First-principles data

compound & case & functional & remark & segregation energy from a substitutional site in bulk Ru (negative if bound) [eV] \\
\hline
V at the (11-21)[1-100] symmetric tilt grain boundary of hcp Ru & substituting for Ru in the grain-boundary plane, one solute per 0.84 nm² of GB area & r²SCAN & this method missed its lab check & -0.27 \\